First-principles data

IrCo2 (P3m1, #156) (at 6 GPa) was studied in PBEsol, where its average DOS within approximately ±0.4 eV of the Fermi level equals 1.141 states/eV per atom and its largest on-site spin moment equals 1.733 μB. Within PBEsol, GaAl11 (Amm2, #38) is found to have an average DOS within approximately ±0.4 eV of the Fermi level of 0.386 states/eV per atom. TiMoN2 (P-6) (-1.5% uniaxial strain along [1-100], other dimensions held) was studied in rev-vdW-DF2, where its average DOS within approximately ±0.4 eV of the Fermi level equals 0.180 states/eV per atom. Ge3Bi2Te6 (R3m, #160) (-0.8% biaxial strain in the (0001) plane) was studied in rev-vdW-DF2, where its average DOS within approximately ±0.4 eV of the Fermi level equals 0.197 states/eV per atom, its strain energy Es equals 0.908 meV/atom and its mean biaxial stress (tension positive) equals -0.493 GPa. Ta2NbMoSe8 (Imm2) was studied in PBE+D3(BJ) (remark: doubtful), where its average DOS within approximately ±0.4 eV of the Fermi level equals 0.582 states/eV per atom. SrLiSn (P6_3/mmc, #194) (+1.5% biaxial strain in the (0001) plane, other dimensions held) was studied in TPSS (remark: doubtful), where its average DOS within approximately ±0.4 eV of the Fermi level equals 0.228 states/eV per atom. Within LDA (VWN), WNb3S8 (P-6m2, #187) (remark: doubtful) is found to have an average DOS within approximately ±0.4 eV of the Fermi level of 0.519 states/eV per atom. Within PBE, CuAl2-type CrSb2 (I4/mcm) (spins alternating (100) planes) is found to have an average DOS within approximately ±0.4 eV of the Fermi level of 0.826 states/eV per atom and a largest on-site spin moment of 1.954 μB. In experiments on CrSb2 (marcasite/loellingite type, Pnnm), the ordered moment is 1.94 μB (for Cr, 4 K, neutron diffraction). Within r2SCAN, Al3B5As8 (P3m1, #156) is found to have an average DOS within approximately ±0.4 eV of the Fermi level of 0.310 states/eV per atom. Within PBE+D3(BJ), Sn4S3Se3Te2 (Pm) (on the lattice of Pt4S3Se3Te2) is found to have an average DOS within approximately ±0.4 eV of the Fermi level of 0.288 states/eV per atom. Within PBEsol, Ru5Si3 (Pbam) (remark: doubtful: the average over energy may be far from the value at the Fermi level itself, and can even change the other way) is found to have an average DOS within approximately ±0.4 eV of the Fermi level of 0.722 states/eV per atom. Within PBEsol, InAs (Immm, #71) is found to have an average DOS within approximately ±0.4 eV of the Fermi level of 0.511 states/eV per atom, a Voigt–Reuss–Hill shear modulus of 27.56 GPa, an E_VRH of 73.27 GPa, a Poisson's ratio (Hill) of 0.329, a polycrystalline longitudinal elastic wave velocity vl of 3.940 km/s and a vt (polycrystal) of 1.987 km/s. Experiment gives InAs (F-43m) a shear modulus of 28 GPa, a Young's modulus of 74 GPa, a Poisson's ratio of 0.3, a longitudinal speed of sound of 4.35 km/s and a transverse speed of sound of 2.35 km/s. Hf2ZrNbO8 (Pmm2, #25) (+1% biaxial strain in the (001) plane) was studied in PBEsol (remark: doubtful: the average over energy may be far from the value at the Fermi level itself, and can even change the other way), where its average DOS within approximately ±0.4 eV of the Fermi level equals 0.251 states/eV per atom. Within optB86b-vdW, VMo3S6Se2 (Pm, #6) (remark: doubtful) is found to have an average DOS within approximately ±0.4 eV of the Fermi level of 0.259 states/eV per atom. Within LAK, PtSb2 (P31m) (on the lattice of PtBi2) is found to have an average DOS within approximately ±0.4 eV of the Fermi level of 0.403 states/eV per atom. Within r2SCAN, HfTaV4N6 (P3m1, #156) is found to have an average DOS within approximately ±0.4 eV of the Fermi level of 0.699 states/eV per atom. Ta3VW2N6 (Pmm2) (-1.5% biaxial strain in the (001) plane) was studied in r2SCAN, where its average DOS within approximately ±0.4 eV of the Fermi level equals 0.329 states/eV per atom and its mean biaxial stress (tension positive) equals -13.04 GPa. Ag2CoSnS4 (Fmm2, #42) was studied in PBEsol, where its average DOS within approximately ±0.4 eV of the Fermi level equals 0.450 states/eV per atom and its largest on-site spin moment equals 1.851 μB. Within LAK, T2-Ta5B2Si (I4/mcm) is found to have an average DOS within approximately ±0.4 eV of the Fermi level of 0.295 states/eV per atom. TiTa2NbO8 (C2/m, #12) was studied in PBEsol, where its average DOS within approximately ±0.4 eV of the Fermi level equals 0.547 states/eV per atom. Within PBE, TaNb3Te8 (P2/m) is found to have an average DOS within approximately ±0.4 eV of the Fermi level of 0.642 states/eV per atom. CuInSiO4 (I212121) (at 3 GPa) was studied in SCAN, where its average DOS within approximately ±0.4 eV of the Fermi level equals 0.349 states/eV per atom. Within PBE, Ta3Ni4 (R-3, #148) is found to have an average DOS within approximately ±0.4 eV of the Fermi level of 0.991 states/eV per atom. WSeO6 (Cmm2, #35) (on the lattice of WMoO6) was studied in PBEsol, where its average DOS within approximately ±0.4 eV of the Fermi level equals 0.400 states/eV per atom. Within r2SCAN, TaNbO4 (Pmmm) (+2.4% uniaxial strain along [010], other dimensions held) is found to have an average DOS within approximately ±0.4 eV of the Fermi level of 0.369 states/eV per atom and a uniaxial normal stress (compression negative) of 12.94 GPa. Co3Ni2Si10 (Immm) (+3.6% shear strain between [001] and [100]) was studied in r2SCAN (remark: doubtful: the average over energy may be far from the value at the Fermi level itself, and can even change the other way), where its average DOS within approximately ±0.4 eV of the Fermi level equals 0.208 states/eV per atom. Within WC, Sc (Im-3m) is found to have an average DOS within approximately ±0.4 eV of the Fermi level of 2.225 states/eV per atom. Within r²SCAN+rVV10, NbW3S7Se (Pm, #6) (+1% biaxial strain in the (001) plane) (remark: doubtful: the average over energy may be far from the value at the Fermi level itself, and can even change the other way) is found to have an average DOS within approximately ±0.4 eV of the Fermi level of 0.217 states/eV per atom. TaW3S7Se (P3m1) was studied in revTPSS, where its average DOS within approximately ±0.4 eV of the Fermi level equals 0.174 states/eV per atom. Sn8C7Ge (P3m1, #156) was studied in rev-vdW-DF2, where its average DOS within approximately ±0.4 eV of the Fermi level equals 0.135 states/eV per atom. Within LDA, Mo3ReS8 (Pmm2) (+1.6% biaxial strain in the (010) plane) is found to have an average DOS within approximately ±0.4 eV of the Fermi level of 0.339 states/eV per atom. Within GFN1-xTB (tight binding), W3ReS4Se4 (P3m1, #156) (remark: doubtful: it relaxed to a cell whose proportions differ from the given one's by over 8%) is found to have an average DOS within approximately ±0.4 eV of the Fermi level of 0.234 states/eV per atom.